## O vacancy with 2 N in place of 2 O beside it near the interface of Al2O3 on Al0.25Ga0.75N(0001), 0.8 Å inside the a-Al₂O₃ layer, measured from interface 1 with the Ga-face (0001) of Al₀.₂₅Ga₀.₇₅N
HISS results
remark: one site in one model; the same calculation in HSE06 missed its lab check
ε(+3/+1) − E_VBM, Al₀.₂₅Ga₀.₇₅N: 0.89 eV
ε(+1/0) − E_VBM, Al₀.₂₅Ga₀.₇₅N: 2.04 eV
ε(0/-2) − E_VBM, Al₀.₂₅Ga₀.₇₅N: 3.98 eV

## interfacial N dangling bond backed by three Ga, with F added, in SiO₂ on the polar faces of Al₀.₂₅Ga₀.₇₅N, depth 1.1 Å in the Al₀.₂₅Ga₀.₇₅N, N-polar (0001̄) face against SiO₂, interface 2
TASK results
remark: one site in one model; a lower structure may be missing; the passivant doesn't stay bonded at the defect; the defect moves or rebonds away from this site; the same calculation in HSE06 missed its lab check
ε(0/-1) − E_VBM, Al₀.₂₅Ga₀.₇₅N: 1.87 eV
ε(-1/-2) − E_VBM, Al₀.₂₅Ga₀.₇₅N: 2.07 eV